Calculated properties

formula & space group & theory & result \\
\hline
Ag$_4$Ca$_4$Ba$_3$ & Immm & r2SCAN & electrons per atom (filled shells, Ba 5p) 6.0; band centre from the Fermi level (filled shells, Ba 5p) -14.46 eV; electrons per atom (filled shells, Ag 4d) 9.9; band centre from the Fermi level (filled shells, Ag 4d) -4.99 eV \\
Cd$_2$AuPtLa & I4mm & r2SCAN & electrons per atom (filled shells, La 5d) 2.2; band centre from the Fermi level (filled shells, La 5d) -2.67 eV; electrons per atom (filled shells, La 4f) 0.2; band centre from the Fermi level (filled shells, La 4f) -2.26 eV; electrons per atom (filled shells, Pt 5d) 9.2; band centre from the Fermi level (filled shells, Pt 5d) -3.11 eV \\
C$_{13}$H$_{16}$N$_4$OS & P$\bar{1}$ & r²SCAN+rVV10 & electrons per atom (filled shells, C 2p) 2.7; band centre from the valence band top (filled shells, C 2p) -5.24 eV; electrons per atom (filled shells, H 1s) 0.6; band centre from the valence band top (filled shells, H 1s) -5.69 eV; electrons per atom (filled shells, O 2p) 4.6; band centre from the valence band top (filled shells, O 2p) -5.27 eV \\
SnIrTa$_6$ & Pm$\bar{3}$ & r2SCAN & electrons per atom (filled shells, Sn 5p) 2.9; band centre from the Fermi level (filled shells, Sn 5p) -4.17 eV \\
Zn$_2$Pd$_4$Ca$_3$ & C2/m & r2SCAN & electrons per atom (filled shells, Pd 4d) 9.6; band centre from the Fermi level (filled shells, Pd 4d) -3.03 eV; electrons per atom (filled shells, Zn 3d) 10; band centre from the Fermi level (filled shells, Zn 3d) -7.30 eV \\
SnAl$_2$Ga$_2$ & P4/mbm & r2SCAN & electrons per atom (filled shells, Sn 5s) 1.5; band centre from the Fermi level (filled shells, Sn 5s) -6.37 eV; electrons per atom (filled shells, Sn 5p) 2.2; band centre from the Fermi level (filled shells, Sn 5p) -3.43 eV \\
Zr3PtS & Cmcm & r2SCAN & electrons per atom (filled shells, Zr 4d) 3.1; band centre from the Fermi level (filled shells, Zr 4d) -2.58 eV; electrons per atom (filled shells, Pt 5d) 8.8; band centre from the Fermi level (filled shells, Pt 5d) -4.20 eV; electrons per atom (filled shells, S 3p) 4.4; band centre from the Fermi level (filled shells, S 3p) -6.11 eV \\
Ga$_2$Ba$_3$GeSi & Imm2 & r2SCAN & electrons per atom (filled shells, Ge 4s) 1.5; band centre from the Fermi level (filled shells, Ge 4s) -8.00 eV; electrons per atom (filled shells, Ge 4p) 3.7; band centre from the Fermi level (filled shells, Ge 4p) -1.79 eV; electrons per atom (filled shells, Si 3p) 3.6; band centre from the Fermi level (filled shells, Si 3p) -1.81 eV \\
C$_7$H$_7$IO$_3$ & P2$_1$/c & r²SCAN+rVV10 & electrons per atom (filled shells, I 5p) 5.0; band centre from the valence band top (filled shells, I 5p) -0.84 eV \\
Pd$_{12}$Ti$_3$Zr & P4/mmm & r2SCAN & electrons per atom (filled shells, Zr 4d) 2.8; band centre from the Fermi level (filled shells, Zr 4d) -3.87 eV; electrons per atom (filled shells, Ti 3d) 2.7; band centre from the Fermi level (filled shells, Ti 3d) -3.11 eV; electrons per atom (filled shells, Pd 4d) 9.3; band centre from the Fermi level (filled shells, Pd 4d) -3.88 eV \\
AgPdMg$_4$ & F$\bar{4}$3m & r2SCAN & electrons per atom (filled shells, Pd 4d) 9.7; band centre from the Fermi level (filled shells, Pd 4d) -3.18 eV; electrons per atom (filled shells, Ag 4d) 9.9; band centre from the Fermi level (filled shells, Ag 4d) -5.47 eV \\
Sn$_7$In$_2$Ba$_3$ & R$\bar{3}$m & r2SCAN & electrons per atom (filled shells, Sn 5s) 1.6; band centre from the Fermi level (filled shells, Sn 5s) -6.93 eV; electrons per atom (filled shells, Sn 5p) 2.8; band centre from the Fermi level (filled shells, Sn 5p) -2.76 eV \\
AuPdSrGe$_2$ & I$\bar{4}$m2 & r2SCAN & electrons per atom (filled shells, Ge 4p) 3.2; band centre from the Fermi level (filled shells, Ge 4p) -3.18 eV \\
IrBaGe$_2$ & Cmcm & r2SCAN & electrons per atom (filled shells, Ge 4p) 3.0; band centre from the Fermi level (filled shells, Ge 4p) -2.87 eV \\
C$_9$H$_9$CrNO$_7$ & Cc & r²SCAN+rVV10 & electrons per atom (filled shells, C 2p) 2.3; band centre from the valence band top (filled shells, C 2p) -5.67 eV; electrons per atom (filled shells, O 2p) 4.4; band centre from the valence band top (filled shells, O 2p) -5.85 eV \\
Ni$_{19}$Lu$_5$B$_6$ & P6/mmm & r2SCAN & electrons per atom (filled shells, B 2p) 2.7; band centre from the Fermi level (filled shells, B 2p) -4.58 eV \\
SnGa$_2$Te$_4$ & Cccm & r²SCAN+rVV10 & electrons per atom (filled shells, Ga 4s) 1.2; band centre from the valence band top (filled shells, Ga 4s) -6.59 eV; electrons per atom (filled shells, Ga 4p) 1.9; electrons per atom (filled shells, Sn 5s) 1.9; band centre from the valence band top (filled shells, Sn 5s) -5.89 eV; electrons per atom (filled shells, Sn 5p) 1.8 \\
SmPO4 & P6422 & r2SCAN & electrons per atom (filled shells, Sm 5d) 1.1; band centre from the valence band top (filled shells, Sm 5d) -3.09 eV; electrons per atom (filled shells, P 3p) 1.0; band centre from the valence band top (filled shells, P 3p) -4.76 eV; electrons per atom (filled shells, O 2p) 5.0; band centre from the valence band top (filled shells, O 2p) -2.45 eV \\
C$_{10}$H$_{12}$O$_2$S$_4$W & P$\bar{1}$ & r²SCAN+rVV10 & electrons per atom (filled shells, O 2p) 4.4; band centre from the valence band top (filled shells, O 2p) -6.61 eV; electrons per atom (filled shells, S 3p) 4.1; band centre from the valence band top (filled shells, S 3p) -2.90 eV \\
Ga$_4$MnMgSe$_8$ & C2 & r²SCAN+rVV10 & electrons per atom (filled shells, Mn 3d) 5.3; band centre from the valence band top (filled shells, Mn 3d) -2.53 eV; electrons per atom (filled shells, Ga 4s) 1.0; band centre from the valence band top (filled shells, Ga 4s) -7.08 eV; electrons per atom (filled shells, Ga 4p) 1.7; electrons per atom (filled shells, Se 4p) 4.6 \\
Y$_2$BaO$_2$ & I4/mmm & r²SCAN+rVV10 & electrons per atom (filled shells, Ba 5p) 6.0; band centre from the Fermi level (filled shells, Ba 5p) -14.40 eV; electrons per atom (filled shells, Y 4d) 1.3; band centre from the Fermi level (filled shells, Y 4d) -4.55 eV; electrons per atom (filled shells, O 2p) 4.9; band centre from the Fermi level (filled shells, O 2p) -5.88 eV \\
monoclinic GaZnPd2Mg & P2_1/m & r2SCAN & electrons per atom (filled shells, Ga 4p) 2.6; band centre from the Fermi level (filled shells, Ga 4p) -3.55 eV \\
CuPt$_3$Eu$_2$Si$_4$ & P$\bar{4}$m2 & r2SCAN & electrons per atom (filled shells, Cu 3d) 9.7; band centre from the Fermi level (filled shells, Cu 3d) -3.38 eV; electrons per atom (filled shells, Si 3p) 2.8; band centre from the Fermi level (filled shells, Si 3p) -3.75 eV \\
Sn$_2$Ga$_2$Sc$_5$ & Cmce & r2SCAN & electrons per atom (filled shells, Sc 3d) 1.8; band centre from the Fermi level (filled shells, Sc 3d) -1.43 eV; electrons per atom (filled shells, Ga 4s) 1.2; band centre from the Fermi level (filled shells, Ga 4s) -6.36 eV; electrons per atom (filled shells, Ga 4p) 2.8; band centre from the Fermi level (filled shells, Ga 4p) -1.85 eV \\
Li$_2$FeVP$_4$O$_{14}$ & P1 & r²SCAN+U & electrons per atom (filled shells, Fe 3d) 5.6; band centre from the valence band top (filled shells, Fe 3d) -7.23 eV; electrons per atom (filled shells, V 3d) 3.0; band centre from the valence band top (filled shells, V 3d) -2.18 eV; electrons per atom (filled shells, P 3p) 1.1; band centre from the valence band top (filled shells, P 3p) -6.86 eV \\
CuMnTaO6 & P42nm & r²SCAN+U & electrons per atom (filled shells, O 2p) 4.9; band centre from the valence band top (filled shells, O 2p) -2.99 eV \\
SnRh$_2$Si & P2$_1$/c & r2SCAN & electrons per atom (filled shells, Rh 4d) 8.4; band centre from the Fermi level (filled shells, Rh 4d) -2.77 eV; electrons per atom (filled shells, Sn 5s) 1.4; band centre from the Fermi level (filled shells, Sn 5s) -7.58 eV; electrons per atom (filled shells, Sn 5p) 2.4; band centre from the Fermi level (filled shells, Sn 5p) -3.47 eV \\
AlSr$_3$Si$_3$ & C2/m & r2SCAN & electrons per atom (filled shells, Al 3p) 2.3; band centre from the Fermi level (filled shells, Al 3p) -3.83 eV; electrons per atom (filled shells, Si 3p) 3.6; band centre from the Fermi level (filled shells, Si 3p) -2.43 eV \\
Na4NiCr3Se8 & R-3m & r2SCAN & electrons per atom (filled shells, Ni 3d) 8.5; band centre from the Fermi level (filled shells, Ni 3d) -2.35 eV; electrons per atom (filled shells, Cr 3d) 4.7; band centre from the Fermi level (filled shells, Cr 3d) -2.16 eV; electrons per atom (filled shells, Se 4p) 4.8; band centre from the Fermi level (filled shells, Se 4p) -2.74 eV \\
ZnIrSr & Imma & r2SCAN & electrons per atom (filled shells, Ir 5d) 8.6; band centre from the Fermi level (filled shells, Ir 5d) -2.06 eV; electrons per atom (filled shells, Zn 3d) 10; band centre from the Fermi level (filled shells, Zn 3d) -7.36 eV \\
Ta3Fe4Ga & R-3m & r2SCAN & electrons per atom (filled shells, Ta 5d) 4.0; band centre from the Fermi level (filled shells, Ta 5d) -2.88 eV; electrons per atom (filled shells, Fe 3d) 6.9; band centre from the Fermi level (filled shells, Fe 3d) -2.12 eV; electrons per atom (filled shells, Ga 4s) 1.2; band centre from the Fermi level (filled shells, Ga 4s) -7.70 eV \\
VAgBaTe$_3$ & P2$_1$/m & r²SCAN+rVV10 & electrons per atom (filled shells, Te 5s) 1.8; band centre from the Fermi level (filled shells, Te 5s) -11.01 eV; electrons per atom (filled shells, Te 5p) 4.9; band centre from the Fermi level (filled shells, Te 5p) -2.54 eV \\